{"formula": "C4H8N10S8", "sg": "P-1", "xc": "HSE06+D3(BJ)", "volume [Å3/atom]": 13}
{"formula": "TiTa4Fe5", "sg": "P4/mmm", "case": "+1.2% biaxial strain in the (001) plane", "xc": "r2SCAN meta-GGA", "remark": "doubtful", "net magnetization [μB/atom]": 0.4}